We ran r²SCAN on r²SCAN+rVV10 geometries on intact adsorbed MoOCl4 on dried amorphous SiO2 surface with strained, exposed Si and a free OH density of 1.4 nm⁻² (coverage 0.69 per nm²) (remark: one small patch, and a learned potential made the glass; the surface is metastable, as it has a lower form; at best metastable, as a reacted form is lower) and found that its shift of the vacuum level by the adsorbate (relative to the adsorbate-free surface) is -0.35 eV.
When the adsorbed product of the step O-H* + SiH2(NEt2)2 → O-SiH2(NEt2)* + HNEt2 on hydroxylated monoclinic ZrO2(-111), with 4.5 bridging OH per nm² (coverage 0.75 per nm²) is calculated with r²SCAN on r²SCAN+rVV10 geometries (remark: the product may have lower forms), the shift of the vacuum level by the adsorbate (relative to the adsorbate-free surface) is -0.38 eV.
When intact adsorbed CF2 on bare amorphous InGaZnO4 (coverage 0.86 per nm²) is calculated with r²SCAN on r²SCAN+rVV10 geometries (remark: one small patch, and a learned potential made the glass; at best metastable, as a reacted form is lower; a bond of the surface opens), the shift of the vacuum level by the adsorbate (relative to the adsorbate-free surface) is 0.35 eV.
When reacted MoO2Cl2 (inserted into a surface Si-Si bond) on Si(100)-(2×1), with one OH and one H on each dimer, and every OH on the same side of the row (coverage 0.85 per nm²) is calculated with r²SCAN on r²SCAN+rVV10 geometries (remark: other products may be lower), the shift of the vacuum level by the adsorbate (relative to the adsorbate-free surface) is 0.74 eV.